First-principles data

α-cristobalite SiO2(101) slab bearing 4.9 single silanols (≡Si-OH) per square nanometer of surface, band of the Mo-O stretch of O bonded to Mo and Si (mixed with the Si-O stretch of O bonded to Mo and Si; one mode per cell) at the reacting site before the step O-MoCl4* + AlMe3 → O-MoMeCl3* + AlMe2Cl (earlier: MoCl5 binds at O-H and loses Cl as HCl), 1.6 nm² cell by r2SCAN+rVV10 (remark: such values missed their lab check in r2SCAN+rVV10) -> harmonic normal-mode frequency 954 1/cm